PBEsol gives CuNbO3 (R-3) a formation energy per atom of -1.96 eV per atom.
r2SCAN predicts that LuSc5Se4P4 (P-1) has a formation energy per atom of -1.58 eV per atom.
r2SCAN predicts that CsGeBi (P6_3mc) has a formation energy per atom of -0.23 eV per atom.
PBEsol predicts that AgAlSiSe4 (I-4) has a formation energy per atom of -0.51 eV per atom.
r2SCAN+rVV10 predicts that ZnGeSe (P3m1) has a formation energy per atom of -0.03 eV per atom.
PBEsol predicts that Ag2Ge3 (P6_3/mmc) has a formation energy per atom of 0.22 eV per atom.
rev-vdW-DF2 gives W4Ag (I4/m) (remark: doubtful: it includes the strain energy of another functional's geometry) a formation energy per atom of 0.49 eV per atom.
WC predicts that CaMgGe2P4 (I-4) (remark: doubtful: it includes the strain energy of another functional's geometry) has a formation energy per atom of -0.37 eV per atom.
r2SCAN gives MgHfZrAg (P4mm) a formation energy per atom of -0.11 eV per atom.
SevenNet-0 (machine-learned potential) gives Sr2MgH6 (P-3m1) a formation energy per atom of -0.47 eV per atom.
r2SCAN+D4 gives La4In5S13 (Pbam) a formation energy per atom of -1.63 eV per atom.
AM05 gives Zr2MoGe2 (P4/mbm) a formation energy per atom of -0.75 eV per atom.
r2SCAN+rVV10 gives YHgSTe (R-3m) a formation energy per atom of -1.25 eV per atom.
SCAN predicts that Li2Sn3PbTe6 (C2/m) (remark: doubtful: it includes the strain energy of another functional's geometry) has a formation energy per atom of -0.42 eV per atom.
r2SCAN gives Al4Te3O3 (Cm) a formation energy per atom of -1.67 eV per atom.
MACE-MPA-0 (machine-learned potential) predicts that ordered Sc0.5In0.5N (Cm) has a formation energy per atom of -0.81 eV per atom.
r2SCAN+rVV10 predicts that Ge5Si2C7 (R3m) has a formation energy per atom of 0.59 eV per atom.
r2SCAN-L predicts that NiMn2TiO6 (R3) (remark: doubtful: it includes the strain energy of another functional's geometry) has a formation energy per atom of -2.14 eV per atom.
r2SCAN predicts that ordered CdS0.2Se0.2Te0.6 (Cm) has a formation energy per atom of -0.63 eV per atom.
r2SCAN predicts that In2BiSe (Fd-3m) has a formation energy per atom of -0.23 eV per atom.
PBEsol gives PbOsF6 (R-3m) a formation energy per atom of -1.87 eV per atom.
SevenNet-0 (machine-learned potential) gives CeLuK2F8 (P4/mmm) a formation energy per atom of -3.63 eV per atom.
rev-vdW-DF2 gives neodymium tritelluride (NdTe3) (Cmcm) a formation energy per atom of -1.02 eV per atom.
PBEsol gives In6AlP3As4 (R3m) a formation energy per atom of -0.08 eV per atom.